Computed values

* Si(111), with one H on each top Si atom, then modified (H replaced by F: 0.9 per nm²), recoil ejection of F from the surface, kick along the outward normal to the F atom, which has 1 F-Si bond to the surface and is outermost, 1.15 nm² cell at 0 K, one trajectory after a recoil of 6.639 eV: r²SCAN molecular dynamics force on F at 6.88 fs (positive back toward the surface) 3.90 eV/Å, force on F at 15.17 fs (positive back toward the surface) 2.87 eV/Å, force on F at 24.17 fs (positive back toward the surface) 2.07 eV/Å, force on F at 36.17 fs (positive back toward the surface) 0.98 eV/Å, force on F at 51.17 fs (positive back toward the surface) 0.36 eV/Å